Simulation summary

* Ca2Rh4AlSi3 (C222), In substituting for Si (4-fold site), 1 in 9: PBEsol (remark: doubtful: it relaxed to a cell whose proportions differ from the given one's by over 8%) electronic density of states near the Fermi level (within about 0.4 eV) 0.431 states/eV per atom
* Mg2Sc3Pd3 intermetallic (P63/mcm), neutral vacant Sc site (VSc), 32-atom simulation cell: HSE06 electronic density of states near the Fermi level (within about 0.4 eV) 0.591 states/eV per atom
* Ag4PtCu3 (C2/m): BEEF-vdW electronic density of states near the Fermi level (within about 0.4 eV) 0.285 states/eV per atom, mixing enthalpy with respect to R-3m Pt5Cu3 and R-3m Ag5Cu3 2.762 meV per atom
* Ta8Zn intermetallic (I4/mmm), neutral vacant Ta site (VTa) (next to 12 Ta and 2 Zn), 27-atom simulation cell: PBEsol electronic density of states near the Fermi level (within about 0.4 eV) 1.017 states/eV per atom